Crystal; System; Functional; Remark; Longest Ti-I bond length within the adsorbate [Å]
TiI4 adsorbed on Si-terminated C54-TiSi2(111) precovered with 8.8 CH3 per nm²; 1.36 nm² cell; rev-vdW-DF2; "the surface itself rearranges; may include a further rebuilding of the surface"; 2.59